Simulation summary

1. trigonal lanthanum oxyselenide (La2O2Se) [#164], magnesium atom occupying a lanthanum lattice site (Mg_La): DD-RSH-CAM (remark: further charges may be stable) (0/−1) charge transition level above the VBM 0.67 eV, (0/−1) charge transition level below the CBM 3.26 eV
2. hexagonal lanthanum oxide [#164], pair made of a fluorine atom occupying an oxygen lattice site and the oxygen self-interstitial (F_O–O_i): r2SCAN (remark: F_O–O_i(-1) has rearranged away from the named sites; the host may rearrange around F_O–O_i(-3)) (−1/−3) charge transition level above the VBM 4.38 eV